HSE06 run on C dangling bond (three Si back bonds) near the interface of SiO2 with the polar faces of 4H-SiC, 0.9 Å into the 4H-SiC from interface 2, the C face, (000-1), of 4H-SiC against SiO2 (remark: one site in one model; one charge is only metastable; this method failed its lab check) finished: thermodynamic transition level ε(+1/0) relative to the 4H-SiC valence band maximum = -0.13 eV